Computed values

Formula  Symmetry  System  Theory  Result
TiWSiGe<sub>3</sub>  No. 5  -  DFT (PBEsol)  volume 15 Å³/atom
TiAl2Si  I-4m2  -  TPSS  ΔH<sub>f</sub> -0.4 eV per atom
Zr2SnPtS8  P3m1  -  optB88-vdW  hole conductivity effective mass (directional harmonic mean) 1.811 m_e
AlLa<sub>2</sub>Si<sub>2</sub>  No. 71  lattice parameters set to La<sub>2</sub>InSi<sub>2</sub> values  r2SCAN meta-GGA  electron-phonon interaction constant lambda 0.858; mean free path of electrons at room temperature 2.976 nm
In<sub>2</sub>TeSe  No. 1  -  r²SCAN+D3(BJ)  unit cell dimension a 4.251 Å; b 5.051 Å; cell length c 6.290 Å; mass per unit volume 6.035 g/cc; average nearest-neighbor distance 2.739 Å; average distance from Se to its 3 nearest neighbors 2.703 Å
Al<sub>4</sub>GeHfO<sub>10</sub>  No. 38  -  HSE06 hybrid DFT  calculated bandgap energy 5.9 eV
OsTaP  No. 189  -  HSEsol  calculated bandgap energy 0.0 eV
Li<sub>2</sub>Ge<sub>4</sub>Sb<sub>5</sub>As  No. 8  -  r²SCAN+SOC  ΔH<sub>f</sub> -0.1 eV per atom